Crystal, Space group, Case, Functional, Result
hexagonal In₂MoS₂, P6̄m2, "wavelength: 633, thickness: 10", r2SCAN+rVV10, "smallest principal value of ħω_p 0.48 eV; second-highest principal plasma energy divided by the highest 1; 633 nm reflectivity 63 %; localised surface plasmon Q factor (−ε1/ε2) for 633 nm light 0.74; CIELAB L* 79; a* (+ red, − green) 6"
cubic perovskite SrIrO₃, -, -, r²SCAN, smallest principal value of ħω_p 2.24 eV; α_sol (flat surface) 65 %; T_vis (20 nm film) 66 %
layered LiTiO₂, -, -, r²SCAN, smallest principal value of ħω_p 0.08 eV; α_sol (flat surface) 61 %; localised surface plasmon Q factor (−ε1/ε2) for 633 nm light 0.00; 633 nm reflectivity 37 %; daylight transmittance at a film thickness of 10 nm 97 %; reflectivity difference ΔR between polarisations at λ = 633 nm 41 points
rhombohedral Li₂Ca₃Hf₈N₁₂, R3̄m, -, r2SCAN+rVV10, smallest principal value of ħω_p 0.83 eV; α_sol (flat surface) 51 %; localised surface plasmon Q factor (−ε1/ε2) for 633 nm light 1.16; 633 nm reflectivity 51 %; daylight transmittance at a film thickness of 10 nm 83 %; reflectivity difference ΔR between polarisations at λ = 633 nm 29 points
tetragonal BaGeSiH, P4/nmm, "wavelength: 633, thickness: 10", r²SCAN, "smallest principal value of ħω_p 1.69 eV; 633 nm reflectivity 38 %; localised surface plasmon Q factor (−ε1/ε2) for 633 nm light 0.00; CIELAB L* 66; a* (+ red, − green) 4; b* color value (+ yellow, − blue) -5"
hexagonal Li₂IrF, P6₃/mmc, -, r²SCAN, smallest principal value of ħω_p 0.13 eV; α_sol (flat surface) 50 %; localised surface plasmon Q factor (−ε1/ε2) for 633 nm light 0.00; 633 nm reflectivity 35 %; reflectivity difference ΔR between polarisations at λ = 633 nm 24 points
LiCuSb, R-3m, -, r²SCAN, smallest principal value of ħω_p 4.40 eV; α_sol (flat surface) 39 %; localised surface plasmon Q factor (−ε1/ε2) for 555 nm light 0.72; 555 nm reflectivity 45 %; daylight transmittance at a film thickness of 10 nm 71 %; reflectivity difference ΔR between polarisations at λ = 555 nm 28 points
cubic MgPd₂Al, Fm3̄m, "wavelength: 850, thickness: 10", r²SCAN, "smallest principal value of ħω_p 8.26 eV; second-highest principal plasma energy divided by the highest 1; 850 nm reflectivity 95 %; localised surface plasmon Q factor (−ε1/ε2) for 850 nm light 7.79; CIELAB L* 83; a* (+ red, − green) 4"
orthorhombic LiMg₂Pd₃Sb₃, Imm2, -, r²SCAN, smallest principal value of ħω_p 6.10 eV; α_sol (flat surface) 28 %; localised surface plasmon Q factor (−ε1/ε2) for 633 nm light 3.80; 633 nm reflectivity 84 %; daylight transmittance at a film thickness of 10 nm 82 %
tetragonal CdIn₂, I4/mmm, "wavelength: 4000, thickness: 10", r²SCAN, "smallest principal value of ħω_p 9.97 eV; second-highest principal plasma energy divided by the highest 1; 4000 nm reflectivity 98 %; localised surface plasmon Q factor (−ε1/ε2) for 4000 nm light 2.44; CIELAB L* 96; a* (+ red, − green) 0.00"
tetragonal LiMg₄Sn₂, P4/mmm, "wavelength: 250, thickness: 10", GGA-PBEsol, "smallest principal value of ħω_p 4.78 eV; second-highest principal plasma energy divided by the highest 0.99; 250 nm reflectivity 76 %; localised surface plasmon Q factor (−ε1/ε2) for 250 nm light 2.41; CIELAB L* 85; a* (+ red, − green) -4"
tetragonal Mg₃Sn, I4/mmm, "wavelength: 180, thickness: 10", GGA-PBE, smallest principal value of ħω_p 6.06 eV; lowest plasmon energy 11.87 eV; CIELAB L* 92; width of the spectral range with hyperbolic behavior 0.00 eV